We ran r2SCAN on Mg2SiSe4 in Pnma (at 300 K) and found that its 3rd-order/2nd-order force ratio in percent for thermal displacements with classical statistics is 18, its percentage contribution of four-phonon processes to the scattering of heat-carrying phonons is 6 and its wave-like tunneling share of κ$_{L}$ in percent is 8. When MgZnO$_{2}$ in Pna2$_{1}$, No. 33 (temperature: 300 K) is calculated with r2SCAN, the 3rd-order/2nd-order force ratio in percent for thermal displacements with classical statistics is 20, the percentage contribution of four-phonon processes to the scattering of heat-carrying phonons is 5 and the wave-like tunneling share of κ$_{L}$ in percent is 1. When Ca$_{3}$Ga$_{2}$N$_{4}$ in C2/m, No. 12 (temperature: 600 K) is calculated with r2SCAN, the 3rd-order/2nd-order force ratio in percent for thermal displacements with classical statistics is 24, the percentage contribution of four-phonon processes to the scattering of heat-carrying phonons is 8 and the wave-like tunneling share of κ$_{L}$ in percent is 10. We ran r²SCAN+U on La3Ni2O7 in Cmcm (at 300 K) and found that its 3rd-order/2nd-order force ratio in percent for thermal displacements with classical statistics is 18, its percentage contribution of four-phonon processes to the scattering of heat-carrying phonons is 18 and its wave-like tunneling share of κ$_{L}$ in percent is 35. We ran r²SCAN+rVV10 on Cs$_{2}$MnTe$_{2}$ in Ibam, No. 72 (temperature: 300 K) and found that its 3rd-order/2nd-order force ratio in percent for thermal displacements with classical statistics is 27, its percentage contribution of four-phonon processes to the scattering of heat-carrying phonons is 12 and its wave-like tunneling share of κ$_{L}$ in percent is 11. We ran r2SCAN on NaCl-type MnN (temperature: 600 K) and found that its 3rd-order/2nd-order force ratio in percent for thermal displacements with classical statistics is 24, its percentage contribution of four-phonon processes to the scattering of heat-carrying phonons is 11 and its wave-like tunneling share of κ$_{L}$ in percent is 2. When MnSn(PO$_{4}$)$_{2}$ in P2$_{1}$/m, No. 11 (temperature: 300 K) is calculated with r²SCAN+U, the 3rd-order/2nd-order force ratio in percent for thermal displacements with classical statistics is 13, the percentage contribution of four-phonon processes to the scattering of heat-carrying phonons is 8 and the wave-like tunneling share of κ$_{L}$ in percent is 5. When MnPS$_{4}$ in C2/m, No. 12 (temperature: 300 K) is calculated with r²SCAN+rVV10, the 3rd-order/2nd-order force ratio in percent for thermal displacements with classical statistics is 16, the percentage contribution of four-phonon processes to the scattering of heat-carrying phonons is 6 and the wave-like tunneling share of κ$_{L}$ in percent is 1. We ran r2SCAN on K$_{2}$HfF$_{6}$ in C2/c, No. 15 (temperature: 300 K) and found that its 3rd-order/2nd-order force ratio in percent for thermal displacements with classical statistics is 18, its percentage contribution of four-phonon processes to the scattering of heat-carrying phonons is 19 and its wave-like tunneling share of κ$_{L}$ in percent is 33. When Ca$_{2}$Nb$_{2}$O$_{7}$ in P2$_{1}$, No. 4 (temperature: 600 K) is calculated with r2SCAN, the 3rd-order/2nd-order force ratio in percent for thermal displacements with classical statistics is 21, the percentage contribution of four-phonon processes to the scattering of heat-carrying phonons is 12 and the wave-like tunneling share of κ$_{L}$ in percent is 59. We ran r²SCAN+U on ZnNi9O10 in P-1 (at 600 K) and found that its 3rd-order/2nd-order force ratio in percent for thermal displacements with classical statistics is 24 and its percentage contribution of four-phonon processes to the scattering of heat-carrying phonons is 13. We ran r2SCAN on LaTaO4 in C2/c (at 300 K) and found that its 3rd-order/2nd-order force ratio in percent for thermal displacements with classical statistics is 14, its percentage contribution of four-phonon processes to the scattering of heat-carrying phonons is 9 and its wave-like tunneling share of κ$_{L}$ in percent is 11. We ran r2SCAN on PtSiSb in P2$_{1}$/c, No. 14 (temperature: 600 K) and found that its 3rd-order/2nd-order force ratio in percent for thermal displacements with classical statistics is 20, its percentage contribution of four-phonon processes to the scattering of heat-carrying phonons is 7 and its wave-like tunneling share of κ$_{L}$ in percent is 1. When ScCoAl$_{5}$ in P4/mmm, No. 123 (temperature: 600 K) is calculated with r2SCAN, the 3rd-order/2nd-order force ratio in percent for thermal displacements with classical statistics is 19, the percentage contribution of four-phonon processes to the scattering of heat-carrying phonons is 10 and the wave-like tunneling share of κ$_{L}$ in percent is 4. We ran r2SCAN on CuScOTe in P4/nmm (at 300 K) and found that its 3rd-order/2nd-order force ratio in percent for thermal displacements with classical statistics is 19, its percentage contribution of four-phonon processes to the scattering of heat-carrying phonons is 13 and its wave-like tunneling share of κ$_{L}$ in percent is 11. When Er$_{3}$NiGaS$_{7}$ in P6$_{3}$, No. 173 (temperature: 600 K) is calculated with r2SCAN, the 3rd-order/2nd-order force ratio in percent for thermal displacements with classical statistics is 25, the percentage contribution of four-phonon processes to the scattering of heat-carrying phonons is 10 and the wave-like tunneling share of κ$_{L}$ in percent is 27. We ran r2SCAN on MgAl$_{2}$TeS$_{6}$ in C2/c, No. 15 (temperature: 600 K) and found that its 3rd-order/2nd-order force ratio in percent for thermal displacements with classical statistics is 25, its percentage contribution of four-phonon processes to the scattering of heat-carrying phonons is 17 and its wave-like tunneling share of κ$_{L}$ in percent is 22. When NiPtF$_{6}$ in P$\bar{3}$1c, No. 163 (temperature: 600 K) is calculated with r²SCAN+U, the 3rd-order/2nd-order force ratio in percent for thermal displacements with classical statistics is 23, the percentage contribution of four-phonon processes to the scattering of heat-carrying phonons is 14 and the wave-like tunneling share of κ$_{L}$ in percent is 13. We ran r²SCAN+U on BaCo$_{2}$(PO$_{4}$)$_{2}$ in R$\bar{3}$, No. 148 (temperature: 600 K) and found that its 3rd-order/2nd-order force ratio in percent for thermal displacements with classical statistics is 19, its percentage contribution of four-phonon processes to the scattering of heat-carrying phonons is 16 and its wave-like tunneling share of κ$_{L}$ in percent is 19. When Ba$_{2}$NiUO$_{6}$ in Fm$\bar{3}$m, No. 225 (temperature: 300 K) is calculated with r²SCAN+U, the 3rd-order/2nd-order force ratio in percent for thermal displacements with classical statistics is 14, the percentage contribution of four-phonon processes to the scattering of heat-carrying phonons is 13 and the wave-like tunneling share of κ$_{L}$ in percent is 8. When MgPt$_{3}$O$_{6}$ in Cmmm, No. 65 (temperature: 300 K) is calculated with r2SCAN, the 3rd-order/2nd-order force ratio in percent for thermal displacements with classical statistics is 12, the percentage contribution of four-phonon processes to the scattering of heat-carrying phonons is 7 and the wave-like tunneling share of κ$_{L}$ in percent is 1. When MgZnSe$_{2}$ in Pmc2$_{1}$, No. 26 (temperature: 300 K) is calculated with r²SCAN+rVV10, the 3rd-order/2nd-order force ratio in percent for thermal displacements with classical statistics is 22, the percentage contribution of four-phonon processes to the scattering of heat-carrying phonons is 17 and the wave-like tunneling share of κ$_{L}$ in percent is 1. When Nd2MoO6 in I41/acd (at 300 K) is calculated with r2SCAN, the 3rd-order/2nd-order force ratio in percent for thermal displacements with classical statistics is 14, the percentage contribution of four-phonon processes to the scattering of heat-carrying phonons is 6 and the wave-like tunneling share of κ$_{L}$ in percent is 18. We ran r2SCAN on Mg4V2O9 in P-3c1 (at 600 K) and found that its 3rd-order/2nd-order force ratio in percent for thermal displacements with classical statistics is 21, its percentage contribution of four-phonon processes to the scattering of heat-carrying phonons is 24 and its wave-like tunneling share of κ$_{L}$ in percent is 43. We ran r²SCAN+rVV10 on NaTlAc$_{2}$Te$_{4}$ in P2/m, No. 10 (temperature: 300 K) and found that its 3rd-order/2nd-order force ratio in percent for thermal displacements with classical statistics is 22, its percentage contribution of four-phonon processes to the scattering of heat-carrying phonons is 14 and its wave-like tunneling share of κ$_{L}$ in percent is 10. We ran r²SCAN+rVV10 on Ca$_{3}$BiTe in Cmce, No. 64 (temperature: 600 K) and found that its 3rd-order/2nd-order force ratio in percent for thermal displacements with classical statistics is 27, its percentage contribution of four-phonon processes to the scattering of heat-carrying phonons is 9 and its wave-like tunneling share of κ$_{L}$ in percent is 27. When BaSr$_{2}$Si$_{3}$O$_{9}$ in P$\bar{1}$, No. 2 (temperature: 300 K) is calculated with r2SCAN, the 3rd-order/2nd-order force ratio in percent for thermal displacements with classical statistics is 14, the percentage contribution of four-phonon processes to the scattering of heat-carrying phonons is 11 and the wave-like tunneling share of κ$_{L}$ in percent is 21. When LaCoB$_{3}$O$_{7}$ in Cmme, No. 67 (temperature: 600 K) is calculated with r²SCAN+U, the 3rd-order/2nd-order force ratio in percent for thermal displacements with classical statistics is 16, the percentage contribution of four-phonon processes to the scattering of heat-carrying phonons is 11 and the wave-like tunneling share of κ$_{L}$ in percent is 18. We ran r2SCAN on InO in I4/mmm, No. 139 (temperature: 600 K) and found that its 3rd-order/2nd-order force ratio in percent for thermal displacements with classical statistics is 25, its percentage contribution of four-phonon processes to the scattering of heat-carrying phonons is 12 and its wave-like tunneling share of κ$_{L}$ in percent is 3. When Sr$_{2}$Mn$_{3}$Sb$_{2}$O$_{2}$ in I4/mmm, No. 139 (temperature: 300 K) is calculated with r2SCAN, the 3rd-order/2nd-order force ratio in percent for thermal displacements with classical statistics is 20, the percentage contribution of four-phonon processes to the scattering of heat-carrying phonons is 10 and the wave-like tunneling share of κ$_{L}$ in percent is 5. When Ba$_{2}$CaUO$_{6}$ in P2$_{1}$/c, No. 14 (temperature: 300 K) is calculated with r2SCAN, the 3rd-order/2nd-order force ratio in percent for thermal displacements with classical statistics is 14, the percentage contribution of four-phonon processes to the scattering of heat-carrying phonons is 22 and the wave-like tunneling share of κ$_{L}$ in percent is 24. When Mn$_{2}$TiO$_{6}$ in P$\bar{3}$1m, No. 162 (temperature: 300 K) is calculated with r²SCAN+U, the 3rd-order/2nd-order force ratio in percent for thermal displacements with classical statistics is 12, the percentage contribution of four-phonon processes to the scattering of heat-carrying phonons is 5 and the wave-like tunneling share of κ$_{L}$ in percent is 2.